Computed values

| crystal | space group | functional | remark | energy of formation [eV per atom] |
|---|---|---|---|---|
| PtVS4 | P-3m1, no. 164 | GGA-PBEsol | doubtful: it includes the strain energy of another functional's geometry | -0.71 |
| Pt13Cr3 | Amm2, no. 38 | GGA-PBEsol | not the ground state | -0.14 |